Simulation summary

Calculations on Zn-Hf co-doped wurtzite GaN with 8.33% Zn and 8.33% Hf on the cation sites (unstressed, disorder represented by a single Ga40Zn4Hf4N48 quasirandom cell) with r²SCAN+rVV10 yield a mean Born effective charge of Ga (perpendicular to c) of 2.67 e, a mean Born effective charge of Ga (along c) of 2.80 e, a mean Born effective charge of Zn (perpendicular to c) of 1.92 e, a mean Born effective charge of Zn (along c) of 2.09 e, a mean Born effective charge of Hf (perpendicular to c) of 3.49 e and a mean Born effective charge of Hf (along c) of 4.16 e. With r²SCAN+rVV10, we obtain for Zn-Nb co-doped wurtzite GaN with 25% Zn and 12.5% Nb on the cation sites (unstressed, disorder represented by a single Ga30Zn12Nb6N48 quasirandom cell) a mean Born effective charge of Ga (perpendicular to c) of 2.77 e, a mean Born effective charge of Ga (along c) of 2.85 e, a mean Born effective charge of Nb (perpendicular to c) of 4.05 e, a mean Born effective charge of Nb (along c) of 4.75 e, a mean Born effective charge of Zn (perpendicular to c) of 1.92 e and a mean Born effective charge of Zn (along c) of 2.12 e. Calculations on wurtzite GaN with Sc on 8.33% of the cation sites ((0001) film at +3% biaxial strain, one quasi-random Ga44Sc4N48 cell) with r²SCAN+rVV10 yield a mean Born effective charge of Ga (perpendicular to c) of 2.70 e, a mean Born effective charge of Ga (along c) of 2.80 e, a mean Born effective charge of Sc (perpendicular to c) of 2.93 e, a mean Born effective charge of Sc (along c) of 3.41 e, a mean Born effective charge of N (perpendicular to c) of -2.72 e and a mean Born effective charge of N (along c) of -2.85 e. With r²SCAN+rVV10, we obtain for wurtzite GaN with Li on 4.17% of the cation sites and Hf on 8.33% of the cation sites (stress-free, one quasi-random Ga42Hf4Li2N48 cell) a mean Born effective charge of Ga (perpendicular to c) of 2.66 e, a mean Born effective charge of Ga (along c) of 2.79 e, a mean Born effective charge of Hf (perpendicular to c) of 3.52 e, a mean Born effective charge of Hf (along c) of 3.98 e, a mean Born effective charge of Li (perpendicular to c) of 0.94 e and a mean Born effective charge of Li (along c) of 1.00 e. Calculations on wurtzite GaN containing 33.3 at.% scandium relative to total cations ((0001) film, +1% biaxial strain, one Ga32Sc16N48 SQS) with r²SCAN+rVV10 yield a mean Born effective charge of Ga (perpendicular to c) of 2.73 e, a mean Born effective charge of Ga (along c) of 2.82 e, a mean Born effective charge of Sc (perpendicular to c) of 3.02 e, a mean Born effective charge of Sc (along c) of 3.34 e, a mean Born effective charge of N (perpendicular to c) of -2.83 e and a mean Born effective charge of N (along c) of -2.99 e. Calculations on Mg-Ti co-doped wurtzite GaN with 8.33% Mg and 8.33% Ti on the cation sites ((0001) film, 0% biaxial strain, one Ga40Mg4Ti4N48 SQS) with r²SCAN+rVV10 yield a mean Born effective charge of Ga (perpendicular to c) of 2.67 e, a mean Born effective charge of Ga (along c) of 2.81 e, a mean Born effective charge of Mg (perpendicular to c) of 1.86 e, a mean Born effective charge of Mg (along c) of 2.12 e, a mean Born effective charge of Ti (perpendicular to c) of 3.49 e and a mean Born effective charge of Ti (along c) of 3.88 e. Calculations on wurtzite GaN containing 4.17 at.% erbium relative to total cations (unstressed, disorder represented by a single Ga46Er2N48 quasirandom cell) with r²SCAN+rVV10 yield a mean Born effective charge of Ga (perpendicular to c) of 2.64 e, a mean Born effective charge of Ga (along c) of 2.77 e, a mean Born effective charge of Er (perpendicular to c) of 2.99 e, a mean Born effective charge of Er (along c) of 3.27 e, a mean Born effective charge of N (perpendicular to c) of -2.66 e and a mean Born effective charge of N (along c) of -2.79 e. Calculations on wurtzite GaN with Nd on 25% of the cation sites (stress-free, one quasi-random Ga36Nd12N48 cell) with r²SCAN+rVV10 yield a mean Born effective charge of Ga (perpendicular to c) of 2.73 e, a mean Born effective charge of Ga (along c) of 2.80 e, a mean Born effective charge of Nd (perpendicular to c) of 3.47 e, a mean Born effective charge of Nd (along c) of 3.70 e, a mean Born effective charge of N (perpendicular to c) of -2.91 e and a mean Born effective charge of N (along c) of -3.02 e.